DFT results

compound  space group  method  remark  energy of formation [eV/atom]
BAlN2  C2  DFT-PBEsol  -  -1.2
PbCaHfSnO6  F-43m  LAK  doubtful: it includes the strain energy of another functional's geometry  -2.7
Pd2Au3In2Ge3  P2/m  DFT-PBE  doubtful: it includes the strain energy of another functional's geometry  -0.1
BeZnO2  P3m1  DFT-PBE  -  -1.9